Relaxed structures from a DFT study of the aqueous cleavage of the Ge-Si bond of GeH2(SiH3)-SiH3 (a cluster model of SiGe) by HF; 1 further explicit water

They can include metastable forms and fragments. Learned potentials proposed many of the starting structures.

The reactants' complex (1 F, 1 Ge, 11 H, 1 O and 2 Si atoms, singlet), relaxed in B3LYP-D4 in a continuum of water:
16
pbc="F F F"
Si 2.052 -0.902 -1.076
Ge 0.848 1.115 -0.631
Si -1.468 0.862 -1.169
F -2.661 -0.024 2.571
O -0.4 -0.992 2.253
H 1.962 -1.251 -2.518
H 3.486 -0.772 -0.708
H 1.459 -2.015 -0.285
H 1.45 2.281 -1.446
H 1.001 1.473 0.865
H -2.274 1.985 -0.622
H -1.642 0.83 -2.645
H -1.987 -0.412 -0.608
H -1.762 -0.402 2.421
H -0.328 -1.492 1.423
H 0.264 -0.286 2.175

The products' complex (1 F, 1 Ge, 11 H, 1 O and 2 Si atoms, singlet), relaxed in B3LYP-D4 in a continuum of water:
16
pbc="F F F"
Si -1.226 -1.08 -0.406
Ge 1.139 -0.776 -0.261
Si -0.343 2.191 2.22
F 1.405 -0.479 1.542
O 0.899 -1.175 -2.865
H -1.81 -0.027 -1.272
H -1.519 -2.413 -0.99
H -1.832 -0.995 0.947
H 2.034 -2.008 -0.46
H 1.734 0.518 -0.832
H -0.799 1.103 3.116
H -1.131 3.417 2.509
H -0.563 1.81 0.804
H 0.366 -0.526 -3.351
H 1.093 2.477 2.448
H 0.553 -2.037 -3.148

An intermediate (1 F, 1 Ge, 11 H, 1 O and 2 Si atoms, singlet), relaxed in B3LYP-D4 in a continuum of water:
16
pbc="F F F"
Si 0.881 1.477 1.394
Ge -1.33 1.46 0.46
Si -0.205 -2.735 0.609
F -1.08 0.975 -1.315
O 0.627 -0.73 -2.086
H 0.877 0.761 2.691
H 1.81 0.84 0.433
H 1.279 2.892 1.608
H -2.319 0.392 0.943
H -2.006 2.826 0.259
H 0.75 -2.649 -0.617
H 0.09 -1.301 1.058
H -1.443 -2.348 -0.207
H 1.517 -0.327 -2.04
H -0.047 -0.032 -1.788
H 0.601 -1.502 -1.398
